{"compound": "zirconium sulfide ZrS", "space_group": "P4/nmm, #129", "system": "-1.5% biaxial strain in the (110) plane", "method": "r²SCAN", "N(E) within ~0.2 eV of EF [states/eV per atom]": 0.633, "average vF [10⁵ m/s]": 4.902, "strain-induced change in total energy [meV per atom]": 8.182, "average in-plane normal stress (+ tensile, − compressive) [GPa]": -4.981}
{"compound": "Zn₂Au₃AgMg₂Ca₂", "space_group": "C2, #5", "system": "on the lattice of Sr2Mg2AgAu3Zn2", "method": "v2-sregTM", "N(E) within ~0.2 eV of EF [states/eV per atom]": 0.426}
{"compound": "intermetallic VCo₄Al₃", "space_group": "P4/mmm, #123", "method": "HSE06", "N(E) within ~0.2 eV of EF [states/eV per atom]": 0.241, "near-EF spin polarization [%]": 55.28, "highest spin moment of any atom [Bohr magnetons]": 1.518}
{"compound": "intermetallic Cu₅Zn₄Al", "space_group": "P4/mmm, #123", "method": "HISS", "N(E) within ~0.2 eV of EF [states/eV per atom]": 0.176}